DFT results

At the HSE06 with r2SCAN's spin-orbit shift level, the 2D heterostructure ZrNI/PbI2 shows a calculated band gap Eg of PbI2 of 2.54 eV and a calculated band gap Eg of ZrNI of 1.17 eV.
According to HSE06 with r2SCAN's spin-orbit shift, the 2D heterostructure SnS2/InSe has a calculated band gap Eg of InSe of 2.39 eV and a calculated band gap Eg of SnS2 of 2.46 eV.
At the HSE06 with r2SCAN's spin-orbit shift level, the 2D heterostructure SnS/GaS shows a calculated band gap Eg of GaS of 3.30 eV and a calculated band gap Eg of SnS of 2.13 eV.
At the HSE06 with r2SCAN's spin-orbit shift level, the 2D heterostructure TiNBr/InSe shows a calculated band gap Eg of InSe of 2.39 eV and a calculated band gap Eg of TiNBr of 1.60 eV.
According to HSE06 with r2SCAN's spin-orbit shift, MgCl2 on SbI3 has a calculated band gap Eg of SbI3 of 2.42 eV and a calculated band gap Eg of MgCl2 of 7.44 eV.
According to HSE06 with r2SCAN's spin-orbit shift, the 2D heterostructure SnSe2/Cu2WS4 has a calculated band gap Eg of Cu2WS4 of 2.48 eV and a calculated band gap Eg of SnSe2 of 1.45 eV.
At the HSE06 with r2SCAN's spin-orbit shift level, Mg(OH)2 on PdSe2 shows a calculated band gap Eg of PdSe2 of 2.25 eV and a calculated band gap Eg of Mg(OH)2 of 4.69 eV.
At the HSE06 with r2SCAN's spin-orbit shift level, the 2D heterostructure MoSi2N4/HfSeS shows a calculated band gap Eg of HfSeS of 1.41 eV and a calculated band gap Eg of MoSi2N4 of 2.40 eV.